Calculated properties

Task: estimate the r2SCAN result for the (001) surface of LaNiRuB2 (I-4m2) (ending in half a plane of La over B).
Answer: surface energy γ 1.5 J m-2

Task: estimate the r2SCAN result for the Pt3Fe2 (010) surface (Fdd2) (Pt termination above Fe).
Answer: surface energy γ 1.9 J m-2

Q: What does r2SCAN give for the AlCaB3O7 (110) surface (Cmme) (a half-occupied layer of BO termination above O)?
A: The surface energy γ is 1.4 J m-2.

Task: estimate the r2SCAN result for the (100) surface of HfGeS (P4/nmm) (ending in HfGeS over HfGeS).
Answer: surface energy γ 1.2 J m-2

Q: What does r2SCAN give for the Al2FeZr6 (10-10) surface (P-62m) (Zr termination above Al)?
A: The surface energy γ is 1.8 J m-2.

Q: What does r2SCAN give for the SrSbAsO6 (0001) surface (P312) (a half-occupied layer of Sr termination above 3 O)?
A: The surface energy γ is 1.0 J m-2.

Task: estimate the r2SCAN result for the GaAgPdMg (110) surface (F-43m) (GaAgPdMg termination above GaAgPdMg).
Answer: surface energy γ 1.0 J m-2

Task: estimate the r2SCAN result for the MnTa5 (110) surface (P4/mmm) (MnTa5 termination above MnTa5).
Answer: surface energy γ 2.7 J m-2